SiH3N(CH3)2 adsorbed on Ru/Si-terminated CsCl-type RuSi(110) precovered with 6.2 CO per nm², 0.97 nm² surface supercell
functional: rev-vdW-DF2
remark: the surface itself rearranges; an adsorbed state may be short-lived
shortest bond from adsorbate N to surface Si: 2.03 Å
shortest bond from adsorbate Si to surface Ru: 2.38 Å
shortest bond from adsorbate Si to surface Si: 2.66 Å
shortest bond from adsorbate H to surface Ru: 1.69 Å
C-N bond length within the adsorbate: 1.49 Å
N-Si bond length within the adsorbate: 1.86 Å